Simulation summary

DFT (r2SCAN) predicts that a Re atom occupying a Cd lattice site in stannite Cu$_2$CdSiTe$_4$ [I-42m] (1 out of 4) (remark: doubtful: the moment doesn't fit the electron count, so bands are partly filled on this k-mesh) has a net magnetic moment of the simulation cell (spin only) of 1.859 μ_B and a highest spin moment of any atom of 1.080 μ_B.

DFT (r2SCAN) gives Na substituting for Mg in geikielite (MgTiO3) [R-3] (1 in 8) a net magnetic moment of the simulation cell (spin only) of 1 μ_B and a highest spin moment of any atom of 0.108 μ_B.

AM05 gives a neutral Au-site vacancy (site 2 of 2) in potassium tetrachloroaurate [P2$_1$/c] (periodic cell with 24 atoms) a net magnetic moment of the simulation cell (spin only) of 1 μ_B and a highest spin moment of any atom of 0.335 μ_B.

hybrid DFT (HSE06) predicts that a Mn atom occupying a Cr lattice site in CrAl [Fd-3m] (1 out of 16) (remark: doubtful) has a net magnetic moment of the simulation cell (spin only) of 0.250 μ_B and a highest spin moment of any atom of 3.804 μ_B.

TASK predicts that Te substituting for I (site 1 of 2) in Na2SrSnI6 [R3] (1 in 18) has a net magnetic moment of the simulation cell (spin only) of 1 μ_B and a highest spin moment of any atom of 0.247 μ_B.

v2-sregTM predicts that a Cd atom occupying a Cu lattice site in Sr$_2$CuO$_2$At [R-3m] (1 out of 4) has a net magnetic moment of the simulation cell (spin only) of 1.009 μ_B and a highest spin moment of any atom of 0.151 μ_B.

DFT (PBEsol) gives an Au atom occupying a Fe lattice site in LiLa$_2$FeO$_6$ [R-3] (1 out of 4) (remark: not the ground state) a net magnetic moment of the simulation cell (spin only) of 9 μ_B and a highest spin moment of any atom of 2.228 μ_B.

DFT-LDA gives an Ir atom occupying a Pb lattice site (site 1 of 2) in red lead [Pbam] (1 out of 12) a net magnetic moment of the simulation cell (spin only) of 1 μ_B and a highest spin moment of any atom of 0.537 μ_B.

DFT (r2SCAN) predicts that a neutral N-site vacancy (site 4 of 8) in InAl$_3$N$_4$ [Pm] (periodic cell with 32 atoms) has a net magnetic moment of the simulation cell (spin only) of 1 μ_B and a highest spin moment of any atom of 0.058 μ_B.

vdW-DF2 gives a neutral Th vacancy in KThCuS3 [Cmcm] (36-atom cell) a net magnetic moment of the simulation cell (spin only) of 3.996 μ_B and a highest spin moment of any atom of 0.258 μ_B.

DFT (PBEsol) gives a neutral Mg-site vacancy (site 2 of 4) in Mg$_4$Sn$_3$Ge$_3$O$_{16}$ [P3m1] (periodic cell with 26 atoms) a net magnetic moment of the simulation cell (spin only) of 2 μ_B and a highest spin moment of any atom of 0.330 μ_B.

DFT (r2SCAN) gives a Cd atom occupying an In lattice site (site 3 of 6) in a sheet of In$_6$Ga$_2$TeSe$_7$ (1 out of 12) a net magnetic moment of the simulation cell (spin only) of 1 μ_B and a highest spin moment of any atom of 0.116 μ_B.

DFT (r2SCAN) gives neutral Li$_{i}$ in RuScSr$_2$O$_6$ [R$\bar{3}$] (30-atom cell) (remark: not the ground state) a net magnetic moment of the simulation cell (spin only) of 8 μ_B and a highest spin moment of any atom of 1.624 μ_B.

DFT-LDA predicts that a Sn atom occupying an Al lattice site in aluminum arsenide (6.25% Sn-doped) (remark: doubtful) has a net magnetic moment of the simulation cell (spin only) of 0.323 μ_B and a highest spin moment of any atom of 0.046 μ_B.

r²SCAN+D4 gives a neutral Cl self-interstitial in LiZnCl$_3$ [C2/m] (periodic cell with 30 atoms) a net magnetic moment of the simulation cell (spin only) of 1 μ_B and a highest spin moment of any atom of 0.473 μ_B.

TASK predicts that N substituting for O (3-fold site) in BaSrSe2O8 [R-3] (1 in 32) has a net magnetic moment of the simulation cell (spin only) of 1.002 μ_B and a highest spin moment of any atom of 0.647 μ_B.

DFT (r2SCAN) predicts that Fe substituting for Al in RuAl2 [Fddd] (1 in 32) has a net magnetic moment of the simulation cell (spin only) of 4.926 μ_B and a highest spin moment of any atom of 3.390 μ_B.

MS0 predicts that a Sb atom occupying a S lattice site in MgZnS$_2$ [P-4m2] (1 out of 16) has a net magnetic moment of the simulation cell (spin only) of 0.998 μ_B and a highest spin moment of any atom of 0.281 μ_B.

DFT (r2SCAN) gives an Al atom occupying a Pb lattice site (site 1 of 2) in Pb$_2$VO$_2$F$_5$ [P-1] (1 out of 8) a net magnetic moment of the simulation cell (spin only) of 1 μ_B and a highest spin moment of any atom of 0.794 μ_B.

WC gives a Mo atom occupying an Al lattice site in zincblende aluminum phosphide [F-43m] (1 out of 27) (remark: doubtful: the moment doesn't fit the electron count, so bands are partly filled on this k-mesh) a net magnetic moment of the simulation cell (spin only) of 1.754 μ_B and a highest spin moment of any atom of 1.068 μ_B.

N12 gives a neutral I vacancy (next to 2 Ga and 1 Y) in YGaI4 [C2/m] (36-atom cell) (remark: doubtful) a net magnetic moment of the simulation cell (spin only) of 0.996 μ_B.

OFR2 gives a Cd atom occupying an Al lattice site in Ga$_2$AlN$_3$ [Cc] (1 out of 6) a net magnetic moment of the simulation cell (spin only) of 0.995 μ_B and a highest spin moment of any atom of 0.150 μ_B.

SCAN predicts that Au substituting for In in corundum-type In2O3 [R-3c] (1 in 12) has a net magnetic moment of the simulation cell (spin only) of 2 μ_B and a highest spin moment of any atom of 0.907 μ_B.

HSE12 gives neutral antisite vanadium on the Al sublattice in ZnVAlO$_4$ [Imma] (periodic cell with 28 atoms) a net magnetic moment of the simulation cell (spin only) of 10 μ_B and a highest spin moment of any atom of 1.667 μ_B.